DFT results

Measurements on bulk MgCu2 (Fd-3m) find a band gap of 0 eV (metallic, no gap). The (10-10) surface of MgCu2 (P63/mmc) (4.3 Å film) was studied in HISS, where its calculated energy gap equals 0.00 eV.

Within HISS, K<sub>2</sub>MnCl<sub>4</sub>Br<sub>2</sub>(101) surface (I4/mmm) (film thickness 11.3 Å) is found to have a magnetic moment of 0.33 μB/atom.

LaYO<sub>2</sub>Te(100) surface (I4mm) (film thickness 4.0 Å) was studied in MACE-MPA-0 (machine-learned potential), where its surface energy equals 0.62 J m-2.

Al<sub>Hf</sub><sup>0</sup> (site 2 of 5) in Mg-Hf-Al compound MgHf<sub>12</sub>Al<sub>3</sub> (P4/mmm) (32-site supercell, all Δμ = 0 relative to the elemental phases) was studied in PBEsol, where its formation enthalpy equals -0.29 eV.

Within r2SCAN, Li<sub>4</sub>Sr<sub>2</sub>AsPH<sub>2</sub> (Amm2) is found to have a reciprocal of the direction-averaged inverse hole effective mass of 0.436 m0, a polycrystalline shear modulus in the Voigt-Reuss-Hill approximation of 32.32 GPa, a Young's modulus (Voigt–Reuss–Hill average) of 76.73 GPa, an ω<sub>max</sub>(Γ) of the simulation cell of 1018 cm-1, an energy of mixing ΔE<sub>mix</sub> (reference states: Li<sub>2</sub>SrAsH and Li<sub>2</sub>SrPH, both in space group Cmcm) of 1.378 meV per atom and a Poisson's ratio from the Hill-averaged bulk and shear moduli of 0.187.

Within rev-vdW-DF2, the Ca-Pd compound Ca<sub>3</sub>Pd<sub>2</sub> (R-3) is found to have a near-Fermi-level density of states (DOS, window half-width ≈ 0.4 eV) of 0.437 states/eV per atom.

Within PBEsol, the Nb-Mn-Fe-Al compound Nb<sub>4</sub>MnFe<sub>5</sub>Al<sub>2</sub> (Amm2) is found to have an enthalpy of formation of -0.29 eV per atom.

Ni<sub>Ti</sub><sup>0</sup> in Ti-Ni compound Ti<sub>2</sub>Ni (I4/mcm) (Ni-rich limit, 24-atom supercell) was studied in PBEsol, where its formation enthalpy equals -0.74 eV.

Mn<sub>W</sub> in zirconium tungsten cobalt silicide ZrWCoSi<sub>2</sub> (I-4m2) (1 in every 5 substituted) was studied in HSE06, where its near-Fermi-level density of states (DOS, window half-width ≈ 0.4 eV) equals 0.358 states/eV per atom, its spin polarisation near the Fermi level equals 2.22 %, its net spin magnetic moment per cell equals 13.9 μB and its maximum spin magnetic moment on a single atom equals 3.360 μB.

Na<sub>2</sub>BaSiSe<sub>4</sub> (I-42m) was studied in r2SCAN+SOC, where its reciprocal of the direction-averaged inverse hole effective mass equals 1.024 m0.

C<sub>O</sub> (next to 2 Mo and 1 Ni) in wolframite-type nickel molybdate (P2/c) (1 in every 32 substituted) was studied in r2SCAN (remark: not the ground state), where its unit cell dimension a equals 4.573 Å, its lattice constant b equals 5.684 Å, its lattice constant c equals 4.910 Å and its relative variation of the volume per atom equals 1.317 %.

Within r2SCAN+D3(BJ)+SOC, Au<sub>Hg</sub> in sodium mercury fluoride Na<sub>3</sub>HgF<sub>6</sub> (R3) (1 in every 4 substituted) (remark: doubtful: the average over energy may be far from the value at the Fermi level itself, and can even change the other way) is found to have a near-Fermi-level density of states (DOS, window half-width ≈ 0.4 eV) of 0.489 states/eV per atom.

Within PET-MAD-S 1.6 (machine-learned potential), the Ti-Mo compound TiMo<sub>2</sub> (P-3m1) is found to have a polycrystalline shear modulus in the Voigt-Reuss-Hill approximation of 70.87 GPa, a Young's modulus (Voigt–Reuss–Hill average) of 187.6 GPa, an elastic stiffness c11 of 260.3 GPa, an elastic stiffness c12 of 123.8 GPa, an elastic stiffness c13 of 142.1 GPa and an elastic stiffness c33 of 262.5 GPa.

Within MS-PBEl, Bi<sub>3</sub>SbSe<sub>8</sub> (P1) (remark: doubtful: it includes the strain energy of another functional's geometry) is found to have an energy of mixing ΔE<sub>mix</sub> (reference states: SbSe<sub>2</sub> and BiSe<sub>2</sub>, both in space group C2/m) of 1.127 meV per atom.

Within r2SCAN, a neutral In vacancy in Sc2InN3 (P4/mmm) (48-atom cell) is found to have an average displacement of first-nearest-neighbor atoms away from the defect site of 0.102 Å and a largest host-atom relaxation distance of 0.116 Å.

V<sub>Pt</sub><sup>0</sup> (next to 8 Pt and 4 W) in W-Pt-Ag compound WPt<sub>6</sub>Ag (P4/mmm) (periodic cell with 32 atoms) was studied in PBEsol, where its near-Fermi-level density of states (DOS, window half-width ≈ 0.4 eV) equals 0.700 states/eV per atom.